DFT results

bare (001)-oriented monoclinic WO3 surface, ordered monolayer of the alcohol C12H26O (R-OH → RO* + H*, R = dodecyl, H* on a surface anion) / r2SCAN+rVV10 on rev-vdW-DF2 geometries (remark: this kind of calculation missed its lab check; at one density or more, protons moved, so the layer isn't quite the equation's product) / packing density with the lowest energy per molecule (out of 1.84 and 3.69): 3.69 molecules/nm²
bilayer HfSe2 in antiparallel alignment as it slides from the AbC AcB to the AbC BaC configuration, under a normal load of 2 GPa, stacking sequence read from the bottom, uppercase = anion / rev-vdW-DF2 (remark: not checked against measurements; sensitive to the choice of valence shells) / energy of a shear domain wall (Frenkel-Kontorova model): 0.890 eV/nm / energy of a tensile domain wall (Frenkel-Kontorova model): 1.392 eV/nm / width of a tensile domain wall (Frenkel-Kontorova model): 5.01 nm
gas-phase reaction Al(CH2CHCH2)(CH3)2 → Al(CH3) + CH3CH2CHCH2 / rev-vdW-DF2//PBE0-D3(BJ) (remark: not checked against measurements) / reaction enthalpy at 298 K: 154.3 kJ/mol
adlayer of EtCp on Si-terminated CoSi2(111), simulation cell of 1.12 nm² in the surface plane / rev-vdW-DF2 / work function (3.6 per nm²): 3.87 eV / mean Bader charge per adsorbate (3.6 per nm²): -0.84 e
the gas-phase dissociative electron attachment e⁻ + SiCl(NH2)3 → SiCl(NH2)2 + NH2⁻ / PBE0-D3(BJ)//ωB97X-D3(BJ) (remark: not checked against measurements) / thermochemical threshold energy at 0 K: 4.02 eV
gaseous Co(C2H4), name: (ethylene)cobalt / ωB97M-V//ωB97X-D3(BJ) (remark: a ground state's spin is unsure; spin-contaminated) / ground-state spin multiplicity: 2
the reaction Mo(NH2)(CO)3* → Mo(NH2)(CO)2* + CO* on Mo/N-terminated β-Mo2N(001) / harmonic transition-state theory on RPBE//rev-vdW-DF2 / log10 of the forward rate constant in s⁻¹ (200 °C): 9.2 / log10 of the forward rate constant in s⁻¹ (300 °C): 9.8 / log10 of the forward rate constant in s⁻¹ (400 °C): 10.2
ZrO2 in the tetragonal P42/nmc structure with Gd replacing 12.5% of the cations, charge-balanced by vacancies on 3.12% of the O sites, zero external stress, random alloy modelled by one Zr28Gd4O62 SQS / DFT-r2SCAN (remark: the same calculation in r2SCAN+rVV10 missed its lab check; the tetragonal cell is distorted, and is tetragonal only on average; the cell is held, and may deform if free) / mean static permittivity (at fixed strain): 36.5 / lowest principal static permittivity (at fixed strain): 30.2 / middle principal static permittivity (at fixed strain): 35.3 / highest principal static permittivity (at fixed strain): 44.0
gas-phase reaction Al(C2H5)2(CH3O) → Al(C2H5)2 + CH3O / a collision-limit estimate on CCSD(T)//PBE0-D3(BJ) with Lindemann falloff (remark: not checked against measurements) / log10 of an upper bound on the rate constant in s⁻¹ (300 °C, in 100 Pa of N2): -25.9
the gas-phase dissociation CF3OCH3 → CF3O + CH3, parent molecule: methyl trifluoromethyl ether / PBE0-D3(BJ)//ωB97X-D3(BJ) (remark: not checked against measurements) / bond dissociation energy at 0 K: 3.96 eV
a-In2O3:O_i, at a site where it rests at charge 0 as a peroxide ion, with O bonded to In at 2.21 Å, In at 2.45 Å, In at 2.57 Å, and O bonded to In at 2.18 Å, In at 2.23 Å, Fermi level at the conduction band minimum, against ½O2 / DD-PBE0 (remark: a learned potential made the glass; not checked against measurements, and a related check on crystals missed; one site in one model) / formation energy (charge 0): 0.26 eV / formation energy (charge -2): -1.14 eV
pristine Ru(0001), reaction MoCl5 → MoCl4* + Cl* at a full inhibitor layer of acetic acid (bound by AcOH → C2H3O2* + ½ H2; 7.6 per nm²), less one molecule per cell,, 1.57 nm² surface unit cell, gas-phase pressure of 10 Pa / transition-state theory on rev-vdW-DF2//r2SCAN+rVV10 (remark: not checked against measurements; from a constrained structure, not a true saddle; the adsorbed precursor is ionized, so this holds only at about one per cell; the inhibitors move aside, over an unknown barrier; the top may be a constrained point on the way into the layer; with estimated vibrations) / log10 of the rate constant of the reaction from the adsorbed state in s⁻¹ (400 °C): 5.9
two-atom system of uncharged Zn and Os in free space, lowest electronic state obtained, classical binary collision, repulsive part of the potential only, energy in the centre-of-mass frame / scalar-relativistic PBE0 (remark: not checked against measurements) / momentum-transfer cross section (at 100 eV): 4.41 Å² / momentum-transfer cross section (at 300 eV): 2.83 Å² / momentum-transfer cross section (at 1000 eV): 1.63 Å² / momentum-transfer cross section (at 3000 eV): 0.922 Å²
brookite TiO2 with 2 Mg for Ti and 2 O vacancies in 8 formula units, lowest arrangement found, stress-free, space group P21 / HSE06 on r2SCAN+rVV10 geometries (remark: not checked against measurements; the brookite cell is partly reconstructed; the brookite cell's phonons weren't tested) / theoretical band gap: 4.5 eV
an O vacancy in amorphous In-Ga-Zn oxide (In:Ga:Zn = 2:1:2), 161-atom sample no. 3 / HSE06 + transition-state theory with r2SCAN prefactors (remark: a learned potential made the glass; not checked against measurements) / log10 of the defect's diffusivity in cm²/s (at 100 °C, Fermi level at the conduction band minimum, with trapping at charge 0): -20.0 / log10 of the defect's diffusivity in cm²/s (at 200 °C, Fermi level at the conduction band minimum, with trapping at charge 0): -16.1 / log10 of the defect's diffusivity in cm²/s (at 300 °C, Fermi level at the conduction band minimum, with trapping at charge 0): -13.6 / log10 of the defect's diffusivity in cm²/s (at 400 °C, Fermi level at the conduction band minimum, with trapping at charge 0): -11.9
amorphous In-Ga-Zn oxide (In:Ga:Zn = 10:1:1), In atom (with a share of the trapped electrons; neighbours O at 2.13, 2.14, 2.35 and 2.55 Å; nearest metal In at 2.91 Å; 5.1 Å from the defect) at an O vacancy holding one H (charge -1; as H on metal; the missing O was bonded to 4 In; nearest metals In at 2.2 Å, In at 2.2 Å, In at 2.2 Å, In at 2.3 Å and In at 3.6 Å) / LAK ΔSCF on r2SCAN geometries (remark: not checked against measurements; a learned potential made the glass; it may ionize in a larger cell; metals trap two of the electrons, and in HSE06 such forms are almost never as stable as charge +1; without the cell's charged background, about 0.2 eV higher per unit of positive charge) / core-level In 3d binding-energy shift (relative to its element's mean in the defect-free film): -0.46 eV